Computed values

Compound & Space group & System & Method & Remark & Result \\
\hline
SrCa4O5 & C2/m & - & r2SCAN+D3(BJ)-ATM & doubtful & conduction-band effective mass 0.55 m_0 \\
(100) Ag₂TeS surface & Cmc2₁ & 4.4 Å slab & r2SCAN+rVV10 & - & VBM depth below vacuum 5.16 eV \\
(110) K₂SnBr₄ surface & C2/m & 8.1 Å slab & r2SCAN+D3(BJ)-ATM & - & surface energy γ 0.18 J/m^2 \\
Ti₇AgC₈ & P4/mmm & far configuration & SCAN+rVV10 & doubtful: it includes the strain energy of another functional's geometry & defect–defect interaction energy (negative if attractive) -0.304 eV \\
Ge₉Si₇ & P3m1 & Sb replacing Ge (SbGe) (site 6 of 9), 1 in every 27 substituted & PET-OMat-S (machine-learned potential) & - & substitution energy 0.74 eV \\
CuAlSTe & I212121 & Ge substituting for Al, 1 in 8 & HSE06 & - & calculated maximum gap around the Fermi energy 0.608 eV; calculated energy gap between occupied and unoccupied states 0.000 eV \\
(100) MgIrGe surface & P4/nmm & 8.2 Å slab & BLYP & - & work function Φ 3.62 eV \\
SnPtS₃Se & Cm & two-dimensional (2D) nanosheet, 2L & HISS+SOC & doubtful & electron affinity (EA) 4.74 eV \\